r2SCAN run on amorphous InGaZnO4 quenched at 3 K/ps, Ga atom (bonded to 4 O; 3.61 Å from the defect) at interstitial H (charge +1; as a hydroxyl; nearest metals Zn at 2.4 Å, Zn at 2.5 Å, In at 2.6 Å, Ga at 2.9 Å and In at 3.0 Å) (remark: such values missed their lab check; a learned potential made the glass; includes a lasting rearrangement of the glass) finished: ⁷¹Ga C_Q = 17.9 MHz, quadrupolar asymmetry parameter ηQ = 0.48
transition-state theory on rev-vdW-DF2//r2SCAN+rVV10 run on hydroxylated α-cristobalite SiO2(101) with 4.9 single silanols per nm², reaction O-WF5* + H2O → O-WF4(OH)* + HF (co-reactant's ligand exchange; following O-H* + WF6 → O-WF5* + HF; the grafted W is bonded to one O of the surface), 1.63 nm² cell (remark: r2SCAN+rVV10 missed its lab check on barriers) finished: log10 of the rate in s⁻¹ per unoccupied site for gas-phase reactant at 1 Torr crossing the barrier at 100 °C = -2.1, log10 of the rate in s⁻¹ per unoccupied site for gas-phase reactant at 1 Torr crossing the barrier at 200 °C = -1.7, log10 of the rate in s⁻¹ per unoccupied site for gas-phase reactant at 1 Torr crossing the barrier at 300 °C = -1.4, log10 of the rate in s⁻¹ per unoccupied site for gas-phase reactant at 1 Torr crossing the barrier at 400 °C = -1.2, log₁₀ of the first-order rate constant for reaction from the adsorbed state, in s⁻¹, at 100 °C = 0.3, log₁₀ of the first-order rate constant for reaction from the adsorbed state, in s⁻¹, at 200 °C = 2.5